DFT results

[DFT (LDA)] cubic MgTaRuCu [F-43m, No. 216]: energy of formation = 0.0 eV per atom
[PET-OMAD-S (machine-learned potential)] tetragonal SnS3 [P4/nmm, No. 129]: volume = 21 Å³ per atom
[DFT-PBEsol] GdOCl [P4/nmm], +1.5% uniaxial strain along [001]: volume = 17 Å³ per atom
[WC] cubic WCo4Pt [F-43m, No. 216]: density of states within about 0.2 eV of the Fermi level = 1.455 states/eV per atom, spin polarisation near the Fermi level = -56.91 %, largest spin moment on one atom = 0.676 μB